PBEsol with a finer k-mesh on r2SCAN+rVV10 geometries run on short-circuited TiN(111)/Pca2_1-Hf₀.₅Zr₀.₅O₂(001)/TiN(111) heterostructure with each electrode terminated by its N plane, abrupt-interface monodomain model, ordered alloy 8 cation planes thick, TiN (rock salt) epitaxially strained to the film, P vs. cubic fluorite, added O coverage of 1/2 per outermost cation at the upper interface, P toward the upper interface (remark: not checked against measurements; an electrode reconstructed; an electrode reconstructed in the reference capacitor; includes any change in the interface's reconstruction) finished: O insertion energy at the stoichiometric interface (μ_O from O₂ at 0 K, no correction applied) = -1.70 eV per O added
RPBE on r2SCAN+rVV10 geometries run on short-circuited Pt(111)/Hf₀.₅Zr₀.₅O₂(111)/Pt(111) capacitor with the film in the ferroelectric Pca2_1 phase, 6 cation planes thick, ordered alloy, fcc Pt strained to fit the film, abrupt single-domain model, polarization counted from cubic fluorite, with 1/2 O added for each outermost cation at its top interface, polarized toward the top interface (remark: not checked against measurements; an electrode reconstructed; the film became distorted at an interface; an electrode reconstructed in the reference capacitor; includes any change in the interface's reconstruction) finished: O insertion energy at the stoichiometric interface (μ_O from O₂ at 0 K, no correction applied) = -1.06 eV per O added